DFT results

orthorhombic RhTe₅ (No. 65), at 1.5 GPa
functional: DFT-LDA
density of states N(E) averaged over approximately EF ± 0.2 eV: 0.481 states/eV per atom

orthorhombic TaTiGe₂ (No. 47)
functional: LDA (VWN)
density of states N(E) averaged over approximately EF ± 0.2 eV: 0.705 states/eV per atom
Fermi-surface average of vF: 3.971 10⁵ m/s

VAu (P4/nmm), at 8 GPa
functional: r²SCAN
density of states N(E) averaged over approximately EF ± 0.2 eV: 0.583 states/eV per atom
Fermi-surface average of vF: 3.755 10⁵ m/s
DOS spin polarization near EF: 25.83 %
maximum site-projected spin moment: 0.804 μ_B

tetragonal InTiY₂N (No. 123), on the lattice of Y2HfInN
functional: GGA-PBEsol
density of states N(E) averaged over approximately EF ± 0.2 eV: 0.671 states/eV per atom
DOS spin polarization near EF: 26.10 %
maximum site-projected spin moment: 0.604 μ_B
orientationally averaged unscreened plasma frequency: 2.835 eV
Drude ħω_p (ab-plane component): 2.743 eV
ωp ∥ c: 3.011 eV

tetragonal Mg₂SbH (No. 129)
functional: DFT-LDA
density of states N(E) averaged over approximately EF ± 0.2 eV: 0.127 states/eV per atom

MgPd5 (Cmmm), at 1.5 GPa
functional: GGA-PBEsol
density of states N(E) averaged over approximately EF ± 0.2 eV: 1.025 states/eV per atom

anti-ThCr2Si2-type BiLa₂O₂, -1.6% biaxial strain in the (001) plane
functional: v2-sregTM
density of states N(E) averaged over approximately EF ± 0.2 eV: 0.153 states/eV per atom

orthorhombic Pt₄CrV (No. 47), +3% uniaxial strain along [010]
functional: GGA-PBEsol
density of states N(E) averaged over approximately EF ± 0.2 eV: 0.760 states/eV per atom
DOS spin polarization near EF: 11.03 %
maximum site-projected spin moment: 0.848 μ_B
strain-induced change in total energy: 9.423 meV/atom
σ_uniaxial (tensile > 0): 7.318 GPa

Ir2In2B (Immm), at 3 GPa
functional: GGA-PBEsol
density of states N(E) averaged over approximately EF ± 0.2 eV: 0.319 states/eV per atom

PtAl6Si2 (P-62m)
functional: HISS
density of states N(E) averaged over approximately EF ± 0.2 eV: 0.211 states/eV per atom

MgHfAg4 (Cmmm), at 6 GPa
functional: r²SCAN
density of states N(E) averaged over approximately EF ± 0.2 eV: 0.364 states/eV per atom

orthorhombic Al₄N₃Sb (No. 25), on the lattice of Al4N3As
functional: SCAN
density of states N(E) averaged over approximately EF ± 0.2 eV: 0.108 states/eV per atom